When PbZn2SiN4 (space group Pmn21, no. 31) is calculated with Boltzmann equation in the hybrid HSE06, the relative coherence contribution to the lattice thermal conductivity at 300 K (BTE, HSE06) is 0.43 %, the highest-to-lowest directional ratio of lattice thermal conductivity κ_l at 300 K obtained by solving the BTE with HSE06 is 1.28, the smallest eigenvalue of the HSE06 κ_l tensor at 300 K is 25.5 W/(m K), the avg. phonon linewidth/frequency (300 K, BTE, HSE06) is 0.76 % and the HSE06-BTE ⟨κ_l⟩ at 300 K is 29.62 W/(m K).
We ran Boltzmann equation in the hybrid HSE06 on K3Sr2SbO6 (space group C2/m) and found that its relative coherence contribution to the lattice thermal conductivity at 300 K (BTE, HSE06) is 8.00 %, its highest-to-lowest directional ratio of lattice thermal conductivity κ_l at 300 K obtained by solving the BTE with HSE06 is 1.40, its smallest eigenvalue of the HSE06 κ_l tensor at 300 K is 3.23 W/(m K), its avg. phonon linewidth/frequency (300 K, BTE, HSE06) is 2.90 % and its HSE06-BTE ⟨κ_l⟩ at 300 K is 3.82 W/(m K).